Computed values

| Crystal | Case | Functional | Remark | 298 K reaction entropy at 1 bar [J/(mol K)] | ZPE correction to ΔH_rxn [kJ mol⁻¹] |
|---|---|---|---|---|---|
| gas-phase ligand exchange Co(Me-amd)2 + Al(CH3)3 → Co(Me-amd)(CH3) + Al(Me-amd)(CH3)2 | Me-amd: N,N'-dimethylacetamidinate | ωB97X-D3(BJ) | - | 12.0 | 2.9 |
| gas-phase oxidative addition Ru(Me-amd)2(CO) + HI → RuH(Me-amd)2I(CO) | Me-amd: N,N'-dimethylacetamidinate | ωB97X-D3(BJ) | the path may end in a higher isomer of the product | -171.8 | 16.9 |
| gas-phase protolysis Pt(CH3)2(cod) + CH3CH(CH3)OH → Pt(CH3CH(CH3)O)(CH3)(cod) + CH4 | cod: 1,5-cyclooctadiene | ωB97X-D3(BJ) | - | -50.0 | -1.9 |
| gas-phase abstraction Rh(C2H4)2(acac) + NH2 → Rh(CH3C(O)CHC(CH2)O)(C2H4)2 + NH3 | acac: acetylacetonate | ωB97X-D3(BJ) | - | 0.1 | 5.2 |